compound & space group & system & functional & remark & result \\
\hline
bond-breaking step MoO₂Br₂* → MoOBr₂* + O* on bromine-precovered molybdenum (110), 5.3 Br nm⁻² & - & 1.12 nm² cell & harmonic transition-state theory on rev-vdW-DF2 & this method missed its lab check on clean surfaces' barriers; the saddle has no imaginary mode on a rigid slab; the layer rearranges into a higher form than its reference, and a lower one may exist; may be too fast, as any rise to the separated fragments isn't counted & log10 of the reaction probability per collision from the gas (300 °C, if the layer doesn't block it) 0.0 \\
ferroelectric orthorhombic hafnia & - & O vacancy (VO), charge +1, spin 1/2, on the O site with 3 Hf at a mean 2.10 Å, about C1 symmetry, nucleus: O with 3 Hf at 2.05 to 2.14 Å, 3.24 Å from the atom with the most spin, mean of 2 alike & PBEsol on HSE06 geometries & the electron may be partly the host's own & isotropic ¹⁷O hyperfine coupling a -10.9 MHz; axial ¹⁷O hyperfine coupling b (A∥ = a + 2b) -3.26 MHz; quadrupole coupling eQVzz/h of ¹⁷O 0.98 MHz; net spin on the atom (in its Voronoi cell) 0.047 electrons \\
tetragonal polymorph of ZrO₂ (P42/nmc) with tin replacing 6.25% of the host cations & - & stress-free, one quasi-random Zr30Sn2O64 cell & PBEsol & the same calculation in r2SCAN+rVV10 missed its lab check & energy relative to the polar Pca21 phase 23.6 meV per formula unit \\
Si(001) surface with a 2×1 surface unit cell and H termination & - & reaction AsH3(g) + H* → AsH2* + H2(g) (exchange with a surface group; the two bonds swap partners) at a surface Si atom, 2.36 nm² cell & r²SCAN+rVV10 & not checked against measurements & activation barrier (from the adsorbed state) 2.04 eV; transition-state energy (relative to the separated reactants) 1.84 eV; reverse barrier (from the adsorbed products) 2.26 eV; overall barrier (largest rise from any state to a later one, desorption included) 2.04 eV \\
isolated neutral Kr–Sn diatomic system & - & lowest electronic state found, spin-unrestricted & scalar-relativistic r²SCAN & - & net number of unpaired spins (2.2 Å apart) 2; net number of unpaired spins (2.4 Å apart) 2; net number of unpaired spins (2.6 Å apart) 2; net number of unpaired spins (2.8 Å apart) 2; net number of unpaired spins (3 Å apart) 2; net number of unpaired spins (3.25 Å apart) 2 \\
reaction IrCl(CO)3(g) + 1/2 SiH4(g) → Ir(s) + 1/2 SiCl2(g) + 3 CO(g) + H2(g) & - & - & r²SCAN+rVV10//rev-vdW-DF2 & this method missed its lab check, putting depositions too far uphill & electronic reaction energy 2.07 eV; reaction free energy with each gas at 1 bar (200 °C) -0.05 eV; reaction free energy with each gas at 1 bar (300 °C) -0.45 eV; reaction free energy with each gas at 1 bar (400 °C) -0.85 eV \\
dissociation step CH₃C(CH₂)CH₂(ad) → C(CH2)3(ad) + H(ad) on the Ru(101̄5) facet & - & tmm: trimethylenemethane & r²SCAN+rVV10//rev-vdW-DF2 & not checked against measurements & reaction energy (each species adsorbed separately) -0.31 eV \\
amorphous In-Ga-Zn oxide (In:Ga:Zn = 1:1:2) & - & O atom (bonded to 1 In, 1 Ga and 2 Zn; 2.90 Å from the defect) at an O vacancy holding one H (charge -1; as H on metal; the missing O was bonded to 1 Ga and 2 Zn; nearest metals Ga at 1.8 Å, Zn at 2.0 Å, Zn at 2.6 Å, Zn at 3.2 Å and Zn at 3.7 Å) & r2SCAN & such values missed their lab check; a learned potential made the glass; it may ionize in a larger cell; metals trap two of the electrons, and in HSE06 such forms are almost never as stable as charge +1; includes a lasting rearrangement of the glass & quadrupole coupling C_Q of ¹⁷O 2.33 MHz; field-gradient asymmetry η 0.56 \\
amorphous InGaZnO4 & - & Zn atom (bonded to 4 O; 3.73 Å from the defect) at an O vacancy holding one H (charge -1; as H on metal; the missing O was bonded to 2 Ga and 2 Zn; nearest metals Zn at 2.0 Å, Ga at 2.0 Å, Zn at 2.0 Å, Ga at 2.4 Å and Zn at 3.3 Å) & LAK on r²SCAN geometries & such values missed their lab check; a learned potential made the glass; metals trap two of the electrons, and in HSE06 such forms are almost never as stable as charge +1 & quadrupole coupling C_Q of ⁶⁷Zn -18.1 MHz \\
gaseous PtI4 & - & name: platinum tetraiodide & PBE0-D3(BJ)//ωB97X-D3(BJ) & not checked against measurements; includes a large, rough spin-orbit shift; an electronic state is unsure & vertical ionization energy 8.33 eV \\
Y-doped, O-deficient tetragonal ZrO₂ (P42/nmc) with Y on 6.25% of cation sites and compensating vacancies on 1.56% of O sites & - & clamped to the polar phase's (001) plane at -3% biaxial strain, in its own lowest orientation, one quasi-random Zr30Y2O63 cell & PBEsol & not checked against measurements & mean optical permittivity 5.50 \\
the reaction CH3NH2* → CH3* + NH2* on Ni(111) & - & - & harmonic transition-state theory on r²SCAN+rVV10//rev-vdW-DF2 & the same calculation in rev-vdW-DF2 missed its lab check on barriers & log10 of the forward rate constant in s⁻¹ (200 °C) -6.8; log10 of the forward rate constant in s⁻¹ (300 °C) -3.3; log10 of the forward rate constant in s⁻¹ (400 °C) -0.9; log10 of the backward rate constant in s⁻¹ (300 °C, per site at unit coverages) -6.2; log10 of the reaction probability per collision from the gas (300 °C) -9.7 \\
TiO₂ (amorphous) & - & reaction Ti-O + H2 → Ti-H + H-O of one molecule with one Ti-O bond, at one 1.83 Å bond picked for a low transition state, with the attacked Ti bonded to 6 O, and the leaving O to 2 Ti at an angle of 146° to the bond & PBE0-D3(BJ) on r²SCAN+rVV10 geometries & a learned potential made the glass; reducing the cations instead may be far more favourable; the attacked bond doesn't fully break; a higher saddle may lie on the way & computed gap of the cell at Γ (at the transition state) 4.38 eV \\
α-cristobalite SiO₂(101) with 4.9 Q3 silanols (single Si-OH) per nm² & - & reaction O-AlMe(OiPr)* + O3 → O-Al(OiPr)(CH2-OOOH)* (oxidant's insertion; following O-H* + AlMe2(OiPr) → O-AlMe(OiPr)* + CH4; the grafted Al is bonded to one O and one OH of the surface), 1.63 nm² cell & RPBE//r²SCAN+rVV10 & not checked against measurements & adsorption energy before reaction (negative if bound) 0.08 eV; reaction energy (from the separated reactants to the product) -1.02 eV; reaction energy (from the separated reactants to the product, at the best site found) -1.37 eV \\
CoSi (cobalt monosilicide) & P2₁3 & B randomly substituted for Si, 3.1 per 100 lattice sites, or 6% of the Si sites & PBEsol & - & shortest distance from B to the nearest B 2.61 Å; shortest distance from B to the nearest Si 2.53 Å; shortest distance from B to the nearest Co 2.08 Å; shortest distance from Si to the nearest Si 2.60 Å; shortest distance from Si to the nearest Co 2.22 Å; shortest distance from Co to the nearest Co 2.49 Å \\
ordered Hf₀.₅Zr₀.₅O₂ & Pc & Mg-H pair (Mg_Hf–Hᵢ), polar orthorhombic phase, Hf and Zr in alternate (001) planes, charge -1, atom: O with 2 Zr at 2.08 to 2.21 Å, 1 Hf at 2.16 Å and 1 Mg at 2.16 Å, 2.2 Å from the defect & PBEsol ΔSCF on r²SCAN geometries & such values missed their lab check & core-level O 1s binding-energy shift (relative to the same site in the perfect crystal) -0.57 eV; core-level O 1s binding-energy shift (relative to the mean over O's sites in the perfect crystal) -0.34 eV \\